{"compound": "Cu(100)-c(2×2)-Cl (fourfold hollow sites)", "system": "reaction RuO4 → RuO3(Cl)* + O* (insertion of its Ru=O into the surface's bond to Cl, with what it took from the surface in brackets, in which further bonds part too), in-plane cell area 1.01 nm²", "method": "r²SCAN+rVV10", "remark": "the saddle may be that of another motion", "Ru–Cl separation at the saddle point for the bond that forms [Å]": 2.50, "O–Cu separation at the saddle point for the bond that forms [Å]": 1.93, "smallest of the 4 scissile chlorine–copper bond distances at the transition state [Å]": 3.06, "longest chlorine–copper distance in the transition state among the 4 such bonds broken in the reaction [Å]": 4.56, "lower bound on the imaginary frequency of the transition state [cm^-1]": 57, "zero-point energy correction to the transition-state energy relative to the separated reactants [eV]": -0.01}